| crystal | symmetry | case | method | remark | result |
|---|---|---|---|---|---|
| HfNbSi2C4 | P3m1 | +1.5% uniaxial strain along [0001] | PBEsol | - | density of states within about 0.4 eV of the Fermi level 0.269 states/eV per atom; energy relative to the unstrained cell 1.875 meV/atom; uniaxial stress, positive in tension 3.600 GPa |
| tin(II) bromide | Pnma | -1.2% biaxial strain parallel to (001) | rev-vdW-DF2 | - | energy relative to the unstrained cell 0.813 meV/atom; mean in-plane stress, positive in tension -0.291 GPa |
| Cd5S4Se | R3m | -0.8% biaxial strain in the (10-10) plane | PBEsol | - | volume 25 Å³/atom |
| LaBiScAlO6 | P42/m | - | PBEsol | - | volume 12 Å³/atom |
| SrMgSeTe | R3m | - | PET-OMat-S (machine-learned potential) | - | elastic constant C44 24.43 GPa |
| MgCdZnO3 | P3m1 | -1% biaxial strain in the (0001) plane | PBEsol | - | strain normal to the (0001) plane 0.760 % |
| TiWCo4 | F-43m | +0.75% biaxial strain in the (111) plane | PBE | - | lattice constant a 6.640 Å; density 10.61 g/cm³; mean distance to the nearest neighbour 2.466 Å; shortest distance from Ti to its first shell of neighbours 2.735 Å; longest distance from Ti to its first shell of neighbours 2.878 Å; strain normal to the (111) plane -0.526 % |
| ordered Ga0.25Al0.75As | P2/m | - | PBE | - | volume 19 Å³/atom |
| ordered Hf0.25Ti0.75O2 | Cmmm | +4.5% biaxial strain parallel to (010) | GFN1-xTB (tight binding) | - | volume 10 Å³/atom |
| Co2PtNiSi4 | Pm | - | PBE | - | volume 13 Å³/atom |
| TaV3O8 | Cmmm | - | PBEsol | - | longest distance from Ta to its first shell of neighbours 1.997 Å |
| Sc2AlN3 | Immm | +4.5% shear strain between [001] and [100] | PBEsol | without LO-TO splitting | top optical phonon 650 cm-1 |